First-principles data

Ti3Mo2GeC4 in P63/mmc; r2SCAN; ρ_calc 6.71 g/cc; formation energy with respect to competing phases 30 meV per atom; atomization energy per atom 6.62 eV/atom; DOS at E_F 0.44 per eV per atom
Al9O14 in C2/m; r2SCAN; ρ_calc 3.48 g/cc; formation energy with respect to competing phases 69 meV per atom; atomization energy per atom 6.30 eV/atom; DOS at E_F 0.19 per eV per atom
PtCuZnGa in F-43m; r2SCAN+rVV10; ρ_calc 12.05 g/cc; atomization energy per atom 4.12 eV/atom; DOS at E_F 0.265 per eV per atom
gallium telluride in Cmc21; r2SCAN+D4; ρ_calc 5.30 g/cc; formation energy with respect to competing phases -88 meV per atom; vs measured: GaTe (monoclinic, C2/m): density 5.44 g/cm³
Na8Hf(SO4)6 in P-3; r2SCAN+rVV10; ρ_calc 2.89 g/cc; atomization energy per atom 4.63 eV/atom
YScPd2 in Fm-3m; LDA; ρ_calc 7.77 g/cc; formation energy with respect to competing phases 50 meV per atom; DOS at E_F 0.66 per eV per atom
SrSc3Os2Ge in P4/nmm; r2SCAN; ρ_calc 7.63 g/cc; formation energy with respect to competing phases 27 meV per atom; atomization energy per atom 5.45 eV/atom; DOS at E_F 0.52 per eV per atom
Ti2Ru2Pt2Al in I4/mmm; r2SCAN; ρ_calc 11.59 g/cc; formation energy with respect to competing phases 66 meV per atom; atomization energy per atom 6.13 eV/atom; DOS at E_F 0.58 per eV per atom
cadmium sulfide in C2/m; r2SCAN+rVV10; ρ_calc 4.30 g/cc; atomization energy per atom 2.91 eV/atom; vs measured: CdS (P63mc): density 4.82 g/cm³ (300 K), cohesive energy 128 kcal/mol
ReOs3 in P63/mmc; PBEsol; ρ_calc 22.40 g/cc; formation energy with respect to competing phases -17 meV per atom; DOS at E_F 0.59 per eV per atom
LiMg7Hg7TcSe8S8 in Pm; r2SCAN+rVV10; ρ_calc 5.30 g/cc; formation energy with respect to competing phases 161 meV per atom; atomization energy per atom 3.08 eV/atom
dysprosium oxide in Pbcn; r2SCAN; ρ_calc 8.83 g/cc; formation energy with respect to competing phases 63 meV per atom; vs measured: Dy2O3 (Ia-3): density 8.16 g/cm³